Calculated properties

DFT-r2SCAN run on monoclinic Hf₂N₂O in C2/c, no. 15, -1% biaxial strain in the (001) plane finished: lattice parameter along the a axis = 9.417 angstrom, lattice parameter b = 5.330 angstrom, length of lattice vector c = 5.740 angstrom, volumetric mass density = 10.89 g/cm3, average nearest-neighbor distance ⟨dNN⟩ = 2.066 angstrom, min. O–1NN distance = 2.114 angstrom